formula; space group; case; experimental value; theory; result
SiBr2Cl4; P1; gap: HSE06, wavelength: 360, thickness: 500; -; r2SCAN+rVV10; calculated Kane energy at the minimum direct band gap 2.00 eV
anti-Ruddlesden-Popper Sr4P2O; -; -; -; r2SCAN+rVV10; heat of formation -1.81 eV/atom
MgH2; #141; -; MgH2 (PbO2 type): bulk modulus 44 GPa; DFT-r2SCAN; bulk modulus K 46 GPa
LiNbPd2; #225; -; -; DFT-r2SCAN; volume per atom 15.2 Å³/atom
BeIn2Te4; #82; -; -; r2SCAN+rVV10; heat of formation -0.44 eV/atom
Tl4BaS3; #166; -; -; r2SCAN+rVV10; magnetic moment 0.00 Bohr magnetons per atom
ScAc3O6; R3; -; -; DFT-HSE06; calculated lowest direct bandgap 5.26 eV
KBi2ScO6; #146; -; -; r2SCAN, of the electrons alone, at long wavelengths; "refr. index 2.236; birefringence δ 0.224"
K2MoO2S2; C2/c; -; -; DFT-HSE06; calculated lowest direct bandgap 3.07 eV
PdAgCd2; Fm-3m; -; -; DFT-r2SCAN; heat of formation -0.26 eV/atom
ZrV2O6F2; #12; -; -; r2SCAN+D4; magnetic moment 0.00 Bohr magnetons per atom
Ba2Mn2SbAsF2; #51; -; -; DFT-r2SCAN; "calculated density 5.50 g/cm^3; ΔE vs. competing phases 9 meV per atom; cohesive energy 4.36 eV/atom"
BiTaO4; #13; -; -; DFT-r2SCAN; "conduction-band density of states effective mass 3.93 mₑ; minimum directional electron effective mass 1.63 mₑ; electron effective mass in the heaviest direction 2.28 mₑ; vertical energy gap from the conduction band edge to the next band up 0.75 eV; hole density-of-states effective mass 1.04 mₑ; mh* along the lightest direction 0.56 mₑ"
Ta2O5; #12; -; "Ta2O5 (orthorhombic): density 8.27 g/cm³; Ta2O5 (rhombic): cohesive energy 7.1745 eV per atom (0 K)"; r2SCAN+rVV10; "calculated density 7.63 g/cm^3; cohesive energy 7.52 eV/atom"
Cu4Mg3Ta2O10; #12; -; -; DFT-HSE06; calculated lowest direct bandgap 3.14 eV
NaNb3B8; #191; -; -; phonons alone in r2SCAN, at 300 K; electronic mean free path ℓ at T = 300 K calculated with r²SCAN 13.6 nm